* Li$_6$AsPO$_8$ (Pm): MACE-MPA-0+D3(BJ) (machine-learned potential) Debye characteristic temperature from elastic data 585.2 K
* ZrVCo2Si2 (Pmn21): MACE-MPA-0 (machine-learned potential) Debye characteristic temperature from elastic data 493.6 K
* ordered LiTa$_{0.5}$Nb$_{0.5}$N$_2$ (C2/m): LDA Debye characteristic temperature from elastic data 592.1 K
* Co2NiPtSi8 (P2/m): GFN1-xTB (tight binding) Debye characteristic temperature from elastic data 219.8 K
* ordered Cs$_{3.5}$K$_{2.5}$InAs$_3$ (Pm): PET-OMat-S (machine-learned potential) Debye characteristic temperature from elastic data 108.0 K
* Fe3Rh3Si2Ge (P-6): SevenNet-l3i5 (machine-learned potential) Debye characteristic temperature from elastic data 311.9 K
* La3Te2S (I4/mmm): r2SCAN+D3(BJ)-ATM Debye characteristic temperature from elastic data 231.3 K
* Ge$_3$Hf$_3$N$_8$ (C2): PET-MAD-S 1.6+D3(BJ) (machine-learned potential) Debye characteristic temperature from elastic data 317.8 K